DFT results

- amorphous form of InGaZnO$_{4}$, O atom (neighbours Zn at 1.89 Å (which has 3 O), Zn at 1.98 Å (4 O), Zn at 2.00 Å (4 O), Zn at 2.00 Å (4 O)), no defects, quench #1, broadening = 1 eV, energy calibrated to expt. ZnO peak: LAK with a full core hole on r²SCAN geometries (remark: such values missed their lab check; a learned potential made the glass) X-ray absorption onset E$_{onset}$ at the O K edge (0.25 Mb criterion) 531.64 eV, E$_{centroid}$ (O K-edge XAS, 528–548 eV) 538.63 eV, X-ray absorption peak energy E$_{p}$ (O K edge, 1st of 3 peaks) 535.2 eV, O K-edge absorption peak energy (2nd of 3 peaks) 537.7 eV, O K-edge photoabsorption peak location (no. 3 of 3) 545.1 eV